formula & symmetry & case & theory & remark & result \\
\hline
polar orthorhombic (Pca21) Hf0.5Zr0.5O2 with Ca on 6.25% of the cation sites and Nb on 12.5% of the cation sites & - & stress-free, one quasi-random Hf13Zr13Nb4Ca2O64 cell, lowest unconstrained path found for polarization reversal in 32 formula units & HSE06 on r2SCAN+rVV10 geometries & - & computed band gap (at the transition state) 4.63 eV \\
amorphous HfO₂/amorphous InGaZnO₄ heterostructure & - & model's 7 O atoms bonded to two In, one Ga and one Zn in the amorphous InGaZnO4 in a stack & PBEsol on HSE06 geometries & atoms' shifts narrowly missed their lab check; one small model of the interface & mean initial-state O 1s binding-energy shift (relative to the mean line inside the amorphous InGaZnO4) -0.02 eV; lowest initial-state O 1s binding-energy shift (relative to the mean line inside the amorphous InGaZnO4) -0.39 eV; highest initial-state O 1s binding-energy shift (relative to the mean line inside the amorphous InGaZnO4) 0.50 eV \\
amorphous 1:1:2 indium-gallium-zinc oxide & - & O atom (bonded to 2 In, 1 Ga and 1 Zn; 3.36 Å from the defect) at interstitial H (charge +1; as a hydroxyl; nearest metals Zn at 2.5 Å, Zn at 2.6 Å, In at 2.8 Å, Zn at 2.8 Å and Zn at 2.9 Å) & r²SCAN & such values missed their lab check; a learned potential made the glass & quadrupole coupling C_Q of ¹⁷O 3.14 MHz; field-gradient asymmetry η 0.21 \\
CH₂ on Rh(211) & - & - & rev-vdW-DF2 & this method missed its lab check & formation energy (against CH4(g) and H2(g)) 0.52 eV \\
MoSe₂ (2H polytype, P63/mmc) containing 5.0×10²⁰ Ta atoms per cm³ on 3.12% of its Mo lattice sites & - & layered bulk, periodic dopants (q = 0), undoped r2SCAN+rVV10 cell, w/o SOC & TASK on r2SCAN+rVV10 geometries & the same calculation in HSE06 missed its lab check; the sampled k-points may miss some valleys & optical effective mass of the holes 0.983 m_e; unscreened plasma energy 0.841 eV \\
P21/c Hf₀.₅Zr₀.₅O₂ co-doped with 6.25% Gd and 6.25% Ga on the cation sublattice, charge-compensated by vacancies on 3.12% of O sites & - & cell and ions relaxed to zero stress, single Hf₁₄Zr₁₄Gd₂Ga₂O₆₂ SQS cell & PBEsol & not checked against measurements & shortest edge of the pseudocubic cell 5.136 Å; middle edge of the pseudocubic cell 5.178 Å; longest edge of the pseudocubic cell 5.300 Å \\
gas-phase reaction S(NMe2)2 → S(NMe2) + NMe2 & - & - & a collision-limit estimate on ωB97M(2)//PBE0-D3(BJ) & not checked against measurements & log10 of an upper bound on the high-pressure rate constant in s⁻¹ (200 °C) -2.9; log10 of an upper bound on the high-pressure rate constant in s⁻¹ (300 °C) 1.1; log10 of an upper bound on the high-pressure rate constant in s⁻¹ (400 °C) 3.9 \\
NiMgGe & Pnma & monocrystalline with (010) top facet, current flow along [100], zero surface specularity & r2SCAN + a Boltzmann size-effect model & not checked against measurements; its bulk resistivity comes from a calculation that missed its lab check & square-wire resistivity at 295 K (5 nm wide) 80.1 μΩ cm; square-wire resistivity at 295 K (10 nm wide) 55.4 μΩ cm; square-wire resistivity at 295 K (20 nm wide) 42.8 μΩ cm \\
P21/c monoclinic phase of ZrO₂ with Lu dopants at 12.5% of cation sites and charge-neutralizing O vacancies at 3.12% of sites & - & cell and ions relaxed to zero stress, single Zr₂₈Lu₄O₆₂ SQS cell & r²SCAN & not checked against measurements & energy relative to the polar Pca21 phase -35.8 meV per formula unit \\
monoclinic (P21/c) Hf0.5Zr0.5O2 with Y on 12.5% of the cation sites and W on 6.25% of the cation sites & - & stress-free, one quasi-random Hf13Zr13Y4W2O64 cell & r²SCAN & - & mean static permittivity (at fixed strain) 20.2; lowest principal static permittivity (at fixed strain) 16.0; middle principal static permittivity (at fixed strain) 21.2; highest principal static permittivity (at fixed strain) 23.2 \\
amorphous In-Ga-O with In:Ga = 3:1 & - & O atom (neighbours In at 2.00 Å (which has 5 O), In at 2.07 Å (5 O), In at 2.10 Å (6 O)), undefected host, quenched structure no. 2 & LAK ΔSCF on r2SCAN geometries & not checked against measurements; a learned potential made the glass & core-level O 1s binding-energy shift (relative to its element's mean in the defect-free film) -0.19 eV \\
bare Ge(100), with buckled dimers (p(2×2)) & - & reaction HfCl3* → HfCl2* + Cl* (further dissociation; following HfCl4 → HfCl3* + Cl*; the grafted Hf is bonded to two Ge of the surface), 1.28 nm² cell & HSE06-D3(BJ)//r2SCAN+rVV10 & not checked against measurements; other bonds change too & reaction energy 0.32 eV \\